Simulation summary

According to ωB97M-V/SMD//B3LYP-D4, the oxidation by aqueous ClO⁻ of the Si-Si bond at a (100)-like Si(OH)F-Si edge site of the H-terminated Si10 cage model of silicon (explicit solvation by 3 extra waters, 1 molar etchant, oxidation in more than one elementary step) (remark: this method missed its lab check; no saddle was found, so a constrained structure stands in for it) has an electronic energy of the first transition state (Si-O bond formation) relative to the separated reactants of -53.5 kJ/mol.

At the HSE06 level, the Zr–F complex (Zr<sub>Y</sub>–F<sub>O</sub>) in cubic yttrium oxide (charge +1, spin 1/2, on the Y site with 6 O at a mean 2.28 Å, about C1 symmetry, nucleus: Y with 6 O at 2.24 to 2.33 Å, 3.62 Å from the atom with the most spin) (remark: hardly checked against measurements for such a metal; the isotropic part lacks core polarization) shows a ⁸⁹Y Fermi contact coupling a<sub>iso</sub> of -2.10 MHz and an anisotropic ⁸⁹Y hyperfine parameter b (A∥ = a + 2b) of -1.46 MHz.

At the r²SCAN level, interstitial Pt in cubic La2O3 (Ia-3) (remark: the guest may have taken a host atom's site; this charge state isn't settled) shows a closest platinum–lanthanum distance, charge state -3 of 2.68 angstrom.

At the binary-encounter-Bethe (BEB) theory on G0W0 levels//ωB97X-D3(BJ) level, gaseous RuH(CO)2 (name: dicarbonylhydridoruthenium) (remark: not checked against measurements) shows a total electron-impact ionization cross section Q<sub>ion</sub>(70 eV) of 13.4 Å², a total electron-impact ionization cross section Q<sub>ion</sub>(100 eV) of 13.3 Å², a total electron-impact ionization cross section Q<sub>ion</sub>(200 eV) of 11.0 Å², a total electron-impact ionization cross section Q<sub>ion</sub>(500 eV) of 6.69 Å² and a total electron-impact ionization cross section Q<sub>ion</sub>(1000 eV) of 4.12 Å².

At the rev-vdW-DF2 level, the reaction Zr(CH3)Cp2* → ZrCp2* + CH3* on Si-terminated ZrSi2(021) (axes c < a < b) (remark: this method puts whole depositions too far uphill) shows a ΔE<sub>r</sub> (each adsorbed species calculated separately) of -1.15 eV.

At the rev-vdW-DF2 level, parallel-stacked MgCl<sub>2</sub> on top of ZrS<sub>2</sub>, halfway from AbC AbC to AbC BcA stacking (stacking notation starts at the bottom, capitals mark anions, common in-plane lattice imposed on the layers) (remark: not checked against measurements) shows an interlayer sliding energy measured from the AbC AbC registry of 15.66 meV per unit cell, an interlayer distance between facing atomic planes of 3.164 angstrom and an electrostatic potential difference (vacuum above minus vacuum below) of 96.4 mV.

At the LAK on r²SCAN geometries level, a Zn atom (bonded to 4 O; 2.59 Å from the defect) at interstitial H (charge +1; as a hydroxyl; nearest metals Zn at 2.4 Å, In at 2.5 Å, Zn at 2.6 Å, Ga at 2.8 Å and Zn at 3.5 Å) in a-In–Ga–Zn–O with cation ratio In:Ga:Zn = 1:3:2 (remark: such values missed their lab check; a learned potential made the glass) shows a C_Q(⁶⁷Zn) of -28.2 MHz.

At the r²SCAN level, interstitial H at the (101) twin boundary in monoclinic HfO2 (most stable interstitial site, charge -1, one solute atom per 0.82 nm²) (remark: not checked against measurements; no finite-size charge correction) shows an E<sub>seg</sub> relative to a bulk HfO<sub>2</sub> interstitial site (negative = bound) of -0.41 eV.

According to PBE0-D3(BJ)/SMD//B3LYP-D4, the aqueous cleavage of the W-O bond of WO2(OH)-OWO2OH (a cluster model of WO3) by HO2⁻ (keeping its O-O bond) (3 further explicit waters, etchant at 1 mol/L, an alternative to the lowest path found, a path on which the metal first binds the new group) (remark: this method missed its lab check; the metal has fewer neighbors than in many solids, so may react far more easily than its film; the metal may hold too few waters; ωB97M-V's barriers on metals are below measured ones; forms with a further bridge, which can be much lower, were left out) has a Gibbs free energy barrier at 25 °C (largest rise from the reactants or any preceding minimum) of 45.9 kJ/mol.

According to DD-RSH-CAM, an interstitial Pd atom (Pd<sub>i</sub>) in α-germanium selenide (Pnma) (remark: a lower state may be missing; a charge may not be stable; unreliable, as a larger cell changes the relaxation energy greatly; this method missed its lab check on levels) has a reorganization energy for electron capture by the q = +1 defect of 0.23 eV and a mean phonon energy of the q → q − 1 electron-capture transition with q = +1 of 18 meV.

At the RPBE level, N in fcc Ir (at the Σ3 (112)[1-10] STGB) (solute coverage of 1.38 nm⁻²) (remark: the same calculation in r2SCAN missed its lab check) shows a min. E<sub>seg</sub>, E(most stable segregation site) − E(most stable site in bulk Ir) of -0.59 eV.

According to PBE0-D4//rev-vdW-DF2, crystalline Se<sub>2</sub>Cl<sub>2</sub> (crystalline molecular solid, P21/c symmetry, primitive-cell Z = 4) (remark: the same calculation in rev-vdW-DF2 missed its lab check on differences between like compounds; the crystal's bond lengths may be wrong, to judge by measurements) has an electronic energy change on sublimation (no vibrational terms) of 70.0 kJ/mol, a Δ<sub>sub</sub>H at 298 K of 65.2 kJ/mol and a van der Waals (D4) contribution to the static-lattice sublimation energy of 73.4 kJ/mol.

At the r²SCAN level, an interstitial I atom (I<sub>i</sub>) in tungsten (Pm-3n) (ground-state site, I neighbors: 9 W, host W off-lattice, I source: HI, by-product: H<sub>2</sub>) (remark: not checked against measurements; the small cell strains the interstitial, raising its energy) shows a solution energy E<sub>sol</sub> excluding zero-point energy of 12.17 eV and a solution energy E<sub>sol</sub> including zero-point energy of 12.20 eV.

According to PBE0-D3(BJ)/SMD//B3LYP-D4, the aqueous cleavage of the Ge-Ge bond of Ge(OGeH3)3-GeH3 (a cluster model of germanium under its native oxide) by HF (1 M etchant, 3 more waters treated explicitly, associative channel) (remark: this method missed its lab check; the change with temperature is unreliable; ωB97M-V's barriers for Ge and SiGe are far above those from measured etch rates) has a log10 of the Eyring rate constant per bond (s⁻¹) at 80 °C and 1 M etchant of -12.0.

At the DD-RSH-CAM level, a W-for-Zr substitution (W<sub>Zr</sub>) in zircon-type ZrSiO<sub>4</sub> (remark: spin-orbit coupling matters here, and is left out; less sure for a partly filled d or f shell; the carriers may be the host's own; a charge may not be stable) shows a transition level ε(0/-) measured from the VBM of 6.05 eV, a transition level ε(0/-) measured down from the CBM of 1.94 eV, a transition level ε(-/2-) measured from the VBM of 7.47 eV and a transition level ε(-/2-) measured down from the CBM of 0.53 eV.

At the PBEsol on HSE06 geometries level, an O vacancy (charge 0; 4.2 Å into the amorphous Si4O5N2 from the interface; nearest its centre are Si at 1.3 Å, Si at 1.4 Å and O at 2.3 Å) in a stack of Si<sub>4</sub>O<sub>5</sub>N<sub>2</sub>/Si(001) (remark: atoms' shifts narrowly missed their lab check; one small model of the interface) shows an initial-state shift in the 2p binding energy of one silicon atom caused by the defect centered 1.3 Å away of 0.02 eV, an initial-state shift in the 2p binding energy of one silicon atom caused by the defect centered 1.4 Å away of 0.07 eV, an initial-state shift in the 1s binding energy of one oxygen atom caused by the defect centered 2.3 Å away of 0.07 eV, an initial-state shift in the 1s binding energy of one oxygen atom caused by the defect centered 2.4 Å away of 0.12 eV, an initial-state shift in the 1s binding energy of one oxygen atom caused by the defect centered 2.5 Å away of 0.02 eV and an initial-state shift in the 1s binding energy of one oxygen atom caused by the defect centered 2.6 Å away of 0.02 eV.

According to TASK, the SiO<sub>2</sub>/4H-SiC(11-20) interface with one nearby C atom replaced by Si (2.0 Å past interface 1 into 4H-SiC, position bonded to 4 silicon atoms) (remark: one site in one model; includes a wider rearrangement of the stack; the same calculation in HSE06 missed its lab check) has an effective correlation energy U (negative for negative-U behavior), charge state +1 of -0.12 eV, an effective correlation energy U (negative for negative-U behavior), charge state 0 of 2.70 eV and an effective correlation energy U (negative for negative-U behavior), charge state -1 of 0.16 eV.

At the LDA level, wurtzite ZnO with Y on 4.17% of the cation sites and compensating vacancies on 2.08% of the cation sites (stress-free, one quasi-random Zn45Y2O48 cell) (remark: the same calculation in r2SCAN+rVV10 missed its lab check) shows a high-frequency dielectric constant perpendicular to the c axis of 4.86 and a high-frequency dielectric constant parallel to the c axis of 4.92.

According to harmonic transition-state theory on rev-vdW-DF2, the reaction Ni(CH2CHCH2)(Cp)* → Ni(cyclo[CCHCHCHCH])(CH2CHCH2)* + H* on Ni-terminated δ-Ni2Si(100) (axes b < a < c) (remark: this method missed its lab check on barriers; an adsorbate's ring lies on the surface, and has nearly left its metal; close to its periodic image, so may depend on the cell's size; the barrier may be too low, as DFT didn't follow the whole path) has a log₁₀ of the forward rate constant k<sub>f</sub> (s⁻¹) at 200 °C of -0.5, a log₁₀ of the forward rate constant k<sub>f</sub> (s⁻¹) at 300 °C of 1.9, a log₁₀ of the forward rate constant k<sub>f</sub> (s⁻¹) at 400 °C of 3.6 and a log10 of the reverse rate constant in s⁻¹ at 300 °C, per site at unit coverages of 1.6.

At the r²SCAN ΔSCF on r²SCAN+rVV10 geometries level, a C atom (in C2H5Zn; bonded to 2 H, C and Zn, and to Si of the surface) of reacted ZnEt2 (split into C2H5Zn (on C and Si) and C2H5 (on Si)) on non-passivated (11-20) surface of 4H-SiC (surface concentration Γ = 0.93 nm⁻²) (remark: its lab check passed, but had no case like this; other products may be lower) shows a binding energy E<sub>b</sub> of the carbon 1s level with respect to the vacuum level of the surface without adsorbates (calibrated to one measured line) of 289.98 eV, a C 1s binding energy shift relative to the substrate peak of 2.17 eV, an initial-state C 1s chemical shift referenced to the substrate signal of 1.56 eV and a core-hole screening contribution to the C 1s BE shift relative to the substrate signal of 0.61 eV.

According to ωB97M-V//r²SCAN+rVV10, the ligand transfer F* + AlCl(CH3)2 → CH3* + AlFCl(CH3), which hands CH3 to the added Al atom (originally bonded to 5 F) on α-AlF3(01-12) with one added AlF3 unit (1.92 nm² cell) (remark: not checked against measurements) has a lowest bound-state energy found, referenced to the separated reactants of -3.00 eV and a ΔE from the most strongly bound state found to the isolated products of 2.82 eV.

At the HSE06 level, the P–Fe complex (P<sub>N</sub>–Fe<sub>Ga</sub>) in hexagonal gallium nitride (charge 0, spin 5/2, about C3v symmetry, nucleus: Fe with 3 N at 1.95 Å and 1 P at 2.25 Å, part of the defect and with the most spin) shows a Voronoi spin population of the atom of 4.014 electrons, a net s-electron spin within the atom's projector augmented-wave sphere of 0.019 electrons, a l = 1 component of the spin population in the atom's PAW sphere of 0.093 electrons and a d-projected spin magnetization within the atom's PAW sphere of 3.805 electrons.

According to PBEsol on HSE06 geometries, the N–N complex (N<sub>O</sub>–N<sub>O</sub>) in IGZO (P2/m) (Ga and Zn ordered in rows, charge +1, spin 1/2, on the O site with 2 Ga and 2 Zn at a mean 1.99 Å and the O site with 2 Ga and 2 Zn at a mean 1.99 Å, about C2h symmetry, nucleus: Ga with 5 O at 1.88 to 2.16 Å, 3.55 Å from the atom with the most spin, mean of 4 alike) has a Voronoi spin population of the atom of 0.000 electrons.

According to PBEsol + Kubo-Greenwood, random substitution of ruthenium by titanium in ruthenium (P6<sub>3</sub>/mmc) (defect-to-lattice-site ratio 12.0:100, frozen ions, orientationally averaged) has a residual electrical resistivity of 45.1 uOhm cm and a residual electrical resistivity normalized by defect concentration of 3.8 μΩ cm per % of sites.

According to PBEsol, tetragonal (P42/nmc) Hf0.5Zr0.5O2 with S on 1.56% of the anion sites (stress-free, one quasi-random Hf16Zr16O63S cell) (remark: not checked against measurements; the tetragonal cell has distorted in this method) has a shortest lattice parameter of the pseudocubic cell of 5.090 angstrom, an intermediate pseudocubic lattice constant of 5.099 angstrom and a largest pseudocubic lattice parameter of 5.230 angstrom.

At the rev-vdW-DF2//r²SCAN+rVV10 level, the ligand transfer F* + TiCl4 → Cl* + TiFCl3, which hands Cl to a top Sc atom (originally bonded to 5 F) on fivefold-coordinated site on ScF<sub>3</sub>(100) (1.62 nm² slab cell) (remark: not checked against measurements) shows a lowest bound-state energy found, referenced to the separated reactants of -1.41 eV and a ΔE from the most strongly bound state found to the isolated products of 1.34 eV.

At the LAK on r²SCAN geometries level, an O atom (bonded to 2 Ga and 1 Zn; 3.64 Å from the defect) at interstitial H (charge +1; as a hydroxyl; nearest metals Ga at 2.4 Å, Zn at 2.5 Å, Zn at 2.6 Å, Ga at 2.8 Å and Ga at 3.1 Å) in amorphous Ga-Zn oxide (Ga:Zn = 2:1) (remark: such values missed their lab check; a learned potential made the glass) shows a NQCC C_Q for ¹⁷O of 5.24 MHz.

According to collision-limit rate theory on ωB97M-V//ωB97X-D3(BJ), the gas-phase conversion of GaF<sub>3</sub> to Ga(OOH)F<sub>2</sub> via protonolysis by H<sub>2</sub>O<sub>2</sub> with release of HF (remark: this method missed its lab check on rates; no saddle was found, and the real rate may be far lower) has a decadic logarithm of an upper limit on the probability that a collision results in reaction at 100 °C in the high-pressure limit of -3.8, a decadic logarithm of an upper limit on the probability that a collision results in reaction at 200 °C in the high-pressure limit of -3.1, a decadic logarithm of an upper limit on the probability that a collision results in reaction at 300 °C in the high-pressure limit of -2.6 and a decadic logarithm of an upper limit on the probability that a collision results in reaction at 400 °C in the high-pressure limit of -2.2.

According to r²SCAN ΔSCF on HSE06 geometries, an O atom (bonded to 2 Si at 1.64 Å with an angle of 136°; 4.6 Å from the defect's centre; 4.1 Å into the amorphous SiO2 from the other interface) at an O vacancy (charge 0; 6.2 Å into the amorphous SiO2 from the interface) in a stack of HfO<sub>2</sub> (monoclinic, (001) orientation) on SiO<sub>2</sub> (amorphous) (remark: atoms' shifts narrowly missed their lab check; one small model of the interface) has a defect-induced shift in the O 1s binding energy of the same atom of -0.07 eV.

According to rev-vdW-DF2, 4-atom Rh cluster on CH<sub>3</sub>-covered Si(111) with full coverage of one CH<sub>3</sub> on each top-layer Si atom (putative global minimum, unreacted with the surface) (remark: the same calculation in r2SCAN+rVV10 missed its lab check; may include a change of the surface itself; an atom lies within the surface; the lowest form lies wholly beneath the top layer; a much lower form may have been missed; the flat form isn't level) has an island binding energy per atom with respect to well-separated adatoms (> 0 if bound) of 0.88 eV, a dissociation energy for loss of one atom as an isolated adatom of 1.53 eV, an excess energy per atom relative to the bulk metal of 0.32 eV and an E<sub>b</sub> = (E<sub>slab</sub> + n E<sub>atom</sub> − E<sub>cluster</sub>/slab)/n of 5.79 eV.

At the r²SCAN level, an interstitial Sn atom (Sn<sub>i</sub>) in tantalum hemicarbide (P-3m1) (remark: not checked against measurements) shows an E<sub>sol</sub>(Sn) vs. bulk Sn of 9.09 eV.

According to RPBE ΔSCF on r²SCAN+rVV10 geometries, an O atom (bonded to H, and to Ta of the surface) of intact adsorbed OH on adsorbate-free cubic-phase TaN(100) with structural distortion (surface concentration Γ = 0.65 nm⁻²) (remark: its lab check passed, but had no case like this; the thin slab distorts; the surface is metastable, as it has a lower form; the slab is probably too thin, so it may be 0.4 eV off) has an O 1s core-level binding energy relative to E<sub>F</sub> (calibrated against one experimental peak) of 531.36 eV.